Computed values

formula  space group  system  method  remark  result
amorphous SiO2 with 4.1 Si-CH3 per nm²  -  reaction Ru(tmm)(CO)3 → RuC7H6O3(CH3)* (in which the surface's Si-C bond parts, with what it took from the surface in brackets; Ru(tmm)(CO)3 = tricarbonyl(trimethylenemethane)ruthenium), 1.45 nm² cell, gas at 10 Pa  transition-state theory on rev-vdW-DF2//r2SCAN+rVV10  this method missed its lab check on sticking probabilities; may include the release of crowding strain; one patch of a glass that a learned potential made; the saddle may be that of another motion; the slab may have a lower form; with estimated vibrations  log10 of the net rate per site in s⁻¹, ignoring competing reactions (150 °C) -33.5; log10 of the net rate per site in s⁻¹, ignoring competing reactions (250 °C) -26.7; log10 of the net rate per site in s⁻¹, ignoring competing reactions (350 °C) -22.1; log10 of the net rate per site in s⁻¹, ignoring competing reactions (450 °C) -18.7
AlN with dual cation substitution by Mg (33.3%) and Ta (16.7%) in the layered-hexagonal (h-BN-type) phase, layers held planar  -  stress-free, one quasi-random Al24Mg16Ta8N48 cell  HSE06 on r2SCAN+rVV10 geometries  not checked against measurements  highest filled level relative to the wurtzite phase's (aligned at the anions) -0.11 eV; lowest empty level relative to the wurtzite phase's (aligned at the anions) -0.45 eV
the gas-phase dissociative electron attachment e⁻ + WOCl4(AsH3) → WCl4(AsH3)⁻ + O  -  -  B2GP-PLYP-D3(BJ)//ωB97X-D3(BJ)  not checked against measurements  thermochemical threshold energy at 0 K 4.05 eV
a-InGaZnO4 (low density, 5.53 g/cc)  -  O atom (bonded to 1 In, 1 Ga and 1 Zn; 3.97 Å from the defect) at an O vacancy holding two H (charge 0; as two H on metals; the missing O was bonded to 2 In and 1 Zn; nearest metals In at 2.0 Å, Zn at 2.1 Å, In at 2.1 Å, Zn at 3.6 Å and Zn at 3.6 Å)  LAK on r2SCAN geometries  such values missed their lab check; a learned potential made the glass  quadrupole coupling C_Q of ¹⁷O 4.88 MHz
amorphous In-Zn oxide (In:Zn = 1:1)  -  O atom (bonded to 1 In and 3 Zn; 3.83 Å from the defect) at interstitial H (charge -1; as a hydroxyl; nearest metals Zn at 2.4 Å, Zn at 2.4 Å, Zn at 2.5 Å, In at 2.7 Å and In at 3.0 Å)  r2SCAN meta-GGA  such values missed their lab check; a learned potential made the glass; it may ionize in a larger cell; metals trap two of the electrons, and in HSE06 such forms are almost never as stable as charge +1  quadrupole coupling C_Q of ¹⁷O -2.19 MHz; field-gradient asymmetry η 0.88
otherwise hydrogen-covered silicon (001)-(2×1) surface  -  reaction Cl* + H* → HCl(g) (recombinative desorption) with one atom from each of two neighbouring top atoms that aren't dimerised (SiH-Cl and SiH-H), 2.36 nm² cell  rev-vdW-DF2//r2SCAN+rVV10  r2SCAN+rVV10 missed its lab check on barriers; a lower path may exist  activation barrier 1.97 eV; reverse barrier (from the adsorbed products) 1.20 eV
La11Ni4In9  Cmmm  r2SCAN structure, axes c < a < b  r2SCAN + Boltzmann transport with a constant mean free path  this method missed its lab check; the mean Hall coefficient's sign depends on the scattering that is assumed; may not be converged; the bands' parts of the mean Hall coefficient nearly cancel, so unequal scattering could change even its sign; so anisotropic that a polycrystal's value can lie far from the mean  ordinary weak-field Hall coefficient at 295 K (negative if electron-like) (field along a) -0.221 ×10⁻¹⁰ m³/C; ordinary weak-field Hall coefficient at 295 K (negative if electron-like) (field along b) -2.27 ×10⁻¹⁰ m³/C; ordinary weak-field Hall coefficient at 295 K (negative if electron-like) (field along c) 14.1 ×10⁻¹⁰ m³/C; ordinary weak-field Hall coefficient at 295 K (negative if electron-like) (averaged over directions) 3.88 ×10⁻¹⁰ m³/C
perovskite SrTiO3 with 1 Ga for Ti and 1 Nb for Ti in 8 formula units  -  lowest arrangement found, stress-free, space group P1  DFT (PBEsol)  not checked against measurements  lowest zone-center optical phonon (40-atom cell, no LO-TO splitting) 28 cm-1; highest zone-center optical phonon (40-atom cell, no LO-TO splitting) 836 cm-1
gamma-InSe  R3m  H on Se's site, on the 3a site with 3 In neighbours at a mean 2.65 Å, with the pure elements as reservoirs  rev-vdW-DF2 with HSE06 band edges  not checked against measurements  formation energy with Fermi level in mid gap 2.57 eV; most stable charge with Fermi level in mid gap 1 e
amorphous TiO2 film surface with an areal OH density of 4.1/nm²  -  ethanol adsorbed, 1.46 nm² cell  optB88-vdW//r2SCAN+rVV10  not checked against measurements; one patch of a glass that a learned potential made  molecular adsorption energy (negative if bound) -1.16 eV
three-Al-backed N dangling-bond trap near the Al2O3-on-Al0.25Ga0.75N(0001) interface  -  1.3 Å into the Al0.25Ga0.75N from interface 2, the N face, (000-1), of Al0.25Ga0.75N against Al2O3  HSE06 hybrid DFT  one site in one model; this method failed its lab check on Si and SiC; includes rebonding  vertical level above valence band of Al0.25Ga0.75N (charge +1 to 0) 1.90 eV; relaxation energy after the vertical transition (charge +1 to 0) 1.23 eV; mass-weighted displacement ΔQ between the charge states (+1/0) 4.2 amu^½ Å
dissociation of [Mg(H2PO4)(H2O)5]⁺ into [Mg(HPO4)(H2O)5] and H⁺ in aqueous solution  -  ligand, in any protonation state: phosphate  ωB97M-V/C-PCM//B3LYP-D4 with no outer waters and a literature proton hydration energy  the same calculation in ωB97M-V/SMD missed its lab check  pKa at 25 °C 5.5
cyclo[CCH2CH2CHCCH2CH2CH]* + O* → cyclo[CCH2CH2CHCCHCH2CH]* + OH* on Ir(111)  -  -  RPBE//rev-vdW-DF2  not checked against measurements  reaction energy (each species adsorbed separately) -0.10 eV
amorphous Al2O3 film surface with an areal OH density of 7.2/nm²  -  Mo(CO)6 adsorbed on a full inhibitor layer of methanethiol (bound by MeSH + OH* → CH3S* + H2O; 4.5 per nm²), 1.11 nm² cell, gas at 10 Pa  transition-state theory on optB88-vdW//r2SCAN+rVV10  not checked against measurements; one patch of a glass that a learned potential made; the slab has a lower form; with estimated vibrations  log10 of the equilibrium fractional coverage by the intact molecule, ignoring reactions (250 °C) -5.5
clean RuAl(110) slab  -  Si atom (in H4NSi3; bonded to H and N, and to 2 Ru and 2 Al of the surface) of reacted trisilylamine (split into H4NSi3 (on Al and Ru) and 5 × H (on Ru)), coverage 1.00 per nm²  PBEsol ΔSCF on r2SCAN+rVV10 geometries  its lab check passed, but had no case like this; other products may be lower  core-level Si 2p3/2 binding energy (from the Fermi level, calibrated to one measured line) 99.57 eV
gas-phase dissociative ionization e⁻ + CoCp(CO)(N2) → Co(CO)(N2) + Cp⁺ + 2 e⁻  -  -  r2SCAN-D4//ωB97X-D3(BJ)  not checked against measurements; a ground state's spin is unsure  thermochemical threshold energy at 0 K 11.47 eV
amorphous WO3 with 4.1 × 10¹⁴ OH/cm² (model of W native oxide)  -  HfCl4 adsorbed on a full inhibitor layer of acetic acid (bound by AcOH + OH* → C2H3O2* + H2O; 3.4 per nm²), less one molecule per cell,, 1.46 nm² cell  optB88-vdW//r2SCAN+rVV10  not checked against measurements; a structure isn't fully relaxed; one patch of a glass that a learned potential made  molecular adsorption energy (negative if bound) -1.42 eV
MoP  P-6m2  free-standing 1.13 nm thick (11-20) film, 7 atomic layers  r2SCAN meta-GGA  not checked against measurements; magnetic here, unlike the bulk, perhaps spuriously  excess energy over the bulk crystal (0 K) 0.406 eV/atom; excess energy per nominal surface area (0 K) 2.55 J/m²
baddeleyite (ZrO2)  -  point defect Ru_Zr, with the pure elements as reservoirs  rev-vdW-DF2 with HSE06 band edges  not checked against measurements  formation energy with Fermi level in mid gap 9.05 eV; most stable charge with Fermi level in mid gap 0.00 e
amorphous In-Ga-Zn oxide (In:Ga:Zn = 2:1:2)  -  O atom (bonded to 1 In and 2 Zn; 3.38 Å from the defect) at an O vacancy (charge +2; the missing O was bonded to 1 In and 3 Zn; nearest metals Zn at 1.8 Å, Zn at 2.7 Å, In at 3.1 Å, Zn at 3.5 Å and Ga at 3.6 Å)  r2SCAN meta-GGA  such values missed their lab check; a learned potential made the glass; includes a lasting rearrangement of the glass  quadrupole coupling C_Q of ¹⁷O 3.71 MHz; field-gradient asymmetry η 0.88
MeSH adsorbed on amorphous HfO2 with 6.7 OH per nm²  -  coverage 0.84 per nm², intact  rev-vdW-DF2//r2SCAN+rVV10  not checked against measurements; one small patch, and a learned potential made the glass  adsorption energy (negative if bound) -0.75 eV
amorphous oxide with a metal composition of In:Ga:Zn = 3:2:1  -  O atom (neighbours In at 2.06 Å (which has 4 O), In at 2.15 Å (4 O), In at 2.24 Å (6 O); 3.65 Å from the defect) at an O vacancy holding one H (charge 0; as H on metal; the missing O was bonded to 1 In, 2 Ga and 1 Zn; nearest metals In at 1.8 Å, Ga at 2.0 Å, Zn at 2.2 Å, Ga at 2.5 Å and Ga at 3.5 Å)  HSE06 on r2SCAN geometries  a learned potential made the glass; it may ionize in a larger cell; this form is never the stable one in HSE06  net s spin on the atom (in its PAW sphere) 0.006 electrons; net p spin on the atom (in its PAW sphere) 0.053 electrons
lone Y atom on a substrate-free h-BN monolayer having a single vacancy at an N site  -  -  rev-vdW-DF2 on r2SCAN+rVV10 geometries  not checked against measurements; a lower path may be missing; assumes that the spin changes freely  barrier to pass through the sheet from where it lands (from above) 3.36 eV; barrier to pass through the sheet from where it lands (from below) 3.36 eV
hydroxylated bixbyite In2O3(111), with 3.4 bridging OH per nm²  -  reaction O-H* + O-InMe2* → (O)2InMe* + CH4 (later ligand exchange; following O-H* + InMe3 → O-InMe2* + CH4; the grafted In is bonded to one O and one OH of the surface), 1.78 nm² cell  r2SCAN+rVV10  not checked against measurements  reaction energy (to the separated products) 0.82 eV; reaction energy (to the separated products, at the best site found) 0.59 eV; reaction energy (to the adsorbed products, before desorption) 0.63 eV; desorption energy of the gaseous product 0.19 eV